Computed values

crystal; system; functional; remark; result
nitrogen incorporated in place of oxygen in an amorphous Ga-Zn-O network (Ga-to-Zn ratio of 2 to 1); averaged over sites; DD-PBE0; "a learned potential made the glass; not checked against measurements, and a related check on crystals missed; a single hole may be bound too weakly"; "trap depth E_c − E_t (+/0) 2.11 eV; trap depth E_c − E_t (0/-) 1.92 eV; trap level E_t − E_v (+/0) 2.32 eV; trap level E_t − E_v (0/-) 2.51 eV"
V_O–2H complex in low-density a-InGaZnO4 (4.75 g/cm³); averaged over sites; r²SCAN; "a learned potential made the glass; not checked against measurements; the RPA puts such levels lower in energy"; trap depth E_c − E_t (2+/0) -0.29 eV
missing oxygen atom in amorphous In-Hf-Zn oxide with In, Hf and Zn in the atomic ratio 3:1:2; averaged over sites; HSE06; "a learned potential made the glass; not checked against measurements; the RPA puts such levels lower in energy; some of its traps are shallow in r2SCAN, and may ionise in a larger cell; leaves out sites that trap nothing; at some sites another trap is over 1 eV lower"; "trap depth E_c − E_t (2+/0) -0.31 eV; depth of the ε(+2/0) transition level below the CBM, after any downhill hop at each charge -0.40 eV; trap depth of ε(+2/0) below the CBM, no hop between the two charge states 0.10 eV"
interstitial oxygen in amorphous indium gallium oxide (In:Ga = 2:1); site in which it sits as a peroxide ion with charge 0, the two O atoms having In neighbours at 2.18, 2.23, 2.26 Å and at 2.17, 2.43, 2.56 Å respectively; r²SCAN; "a learned potential made the glass; not checked against measurements, and a related check on crystals missed; the RPA puts such levels lower in energy; one site in one model"; trap depth E_c − E_t (0/2-) 0.81 eV
an O vacancy holding one H in amorphous In-La oxide (In:La = 5:1); mean over sites; r²SCAN; "a learned potential made the glass; not checked against measurements; the RPA puts such levels lower in energy; some of its traps are shallow in r2SCAN, and may ionise in a larger cell"; "trap depth E_c − E_t (+/-) -0.95 eV; depth of the ε(+1/-1) transition level below the CBM, after any downhill hop at each charge -1.05 eV"
self-trapped holes (a peroxide at charge +2) in amorphous In-Zn oxide (In:Zn = 5:1); mean over sites at the top of the valence band; HISS; "a learned potential made the glass; not checked against measurements, and a related check on crystals missed"; "trap depth E_c − E_t (2+/0) 1.35 eV; trap level E_t − E_v (2+/0) 1.45 eV"
chlorine incorporated in place of oxygen in an amorphous In-Ga-O network (In-to-Ga ratio of 1 to 1); averaged over sites; DD-PBE0; "a learned potential made the glass; not checked against measurements; some of its traps are shallow in r2SCAN, and may ionise in a larger cell"; trap depth E_c − E_t (+/-) -0.43 eV
H interstitial in amorphous In-W-Zn-O (In:W:Zn = 3:1:2); averaged over sites; HISS; "a learned potential made the glass; not checked against measurements; single trapped electrons weren't searched, and may be lower in hybrids"; "trap depth E_c − E_t (+/-) 0.23 eV; depth of the ε(+1/-1) transition level below the CBM, after any downhill hop at each charge 0.24 eV; position of the (+1/-1) defect level below the bottom of the conduction band (hydride centres only in the -1 state) -0.03 eV"
N on O's site in amorphous In-Ga oxide (In:Ga = 1:5); at an O site originally bonded to Ga at 1.84 Å, Ga at 1.85 Å, Ga at 2.14 Å; r²SCAN; "a learned potential made the glass; not checked against measurements, and a related check on crystals missed; a single hole may be bound too weakly; one site in one model"; "trap depth E_c − E_t (+/0) 0.96 eV; trap depth E_c − E_t (0/-) 0.28 eV; trap level E_t − E_v (+/0) 1.12 eV; trap level E_t − E_v (0/-) 1.80 eV"
H interstitial in amorphous In-Sn-Zn-O (In:Sn:Zn = 3:1:2); mean of the samples; HISS; "a learned potential made the glass; not checked against measurements"; E_c − E(+1/-1) between the ground-state sites of the two charge states (q = -1: hydride only) -0.85 eV
(O2)_i in a-InGaO (In:Ga = 3:1); at a site beside a void where it rests at charge 0 as a triplet O2 molecule, with O–In bonds of 2.36 Å and 2.50 Å; HSE06; "a learned potential made the glass; not checked against measurements, and a related check on crystals missed; one site in one model; includes a lasting rearrangement of the glass"; trap depth E_c − E_t (-/2-) 0.28 eV
orthorhombic GeSe; Ni in an interstitial position (Ni_{i}); DD-RSH-CAM; "a lower state may be missing; less sure for a partly filled d or f shell; a charge may not be stable; this method missed its lab check"; "trap depth E_c − E_t (2+/+) 0.19 eV; trap depth E_c − E_t (+/0) 0.17 eV"
interstitial O in amorphous Ga-Zn oxide (Ga:Zn = 1:2); at a site where it rests at charge 0 as a peroxide ion, with O bonded to Ga at 1.89 Å, Zn at 1.98 Å, and O bonded to Zn at 1.96 Å, Zn at 1.98 Å; HISS; "a learned potential made the glass; not checked against measurements, and a related check on crystals missed; one site in one model; includes a lasting rearrangement of the glass"; "trap depth E_c − E_t (0/2-) 1.90 eV; trap level E_t − E_v (0/2-) 1.92 eV"
O-site F dopant in amorphous InGaZnO (In/Ga/Zn = 3/2/1); nearest neighbors of the original O atom: Ga (1.87 Å), Zn (2.04 Å), Zn (2.09 Å), In (2.10 Å); HISS; "a learned potential made the glass; not checked against measurements; one site in one model; one of its charges may have a lower form; includes a lasting rearrangement of the glass"; trap depth E_c − E_t (+/-) -0.79 eV
B-site antimony with a neighboring hydrogen adatom in a substrate-free single layer of h-BN; -; r2SCAN+rVV10+SOC; "the conduction band edge is a weakly bound state; such values missed their lab check"; "trap depth E_c − E_t (+/0) 4.17 eV; trap depth E_c − E_t (0/-) 1.30 eV"
Cl on O's site in amorphous In-Ga-Zn oxide (In:Ga:Zn = 1:1:2); mean over sites; HISS; "a learned potential made the glass; not checked against measurements; some of its traps are shallow in r2SCAN, and may ionise in a larger cell"; trap depth E_c − E_t (+/-) -0.68 eV